| crystal | space group | case | method | result |
|---|---|---|---|---|
| magnesium zirconium nitride MgZr3N4 | Pm-3m | wavelength: 633, thickness: 10 | r2SCAN | lowest plasma energy Ep over electric-field directions 6.32 eV; plasma frequency anisotropy ωp,mid/ωp,max along the principal axes 1; transparency bandwidth above the lowest plasmon energy 0.82 eV; reflectance at 633 nm 48 %; quasi-static Q_LSPR (−ε1/ε2) at 633 nm 0.68; CIELAB lightness 71 |
| Sm18Si4As17 | P-3m1 | wavelength: 633, thickness: 10 | r2SCAN | lowest plasma energy Ep over electric-field directions 0.72 eV; plasma frequency anisotropy ωp,mid/ωp,max along the principal axes 1; reflectance at 633 nm 36 %; quasi-static Q_LSPR (−ε1/ε2) at 633 nm 0.00; CIELAB lightness 66; a* 1 |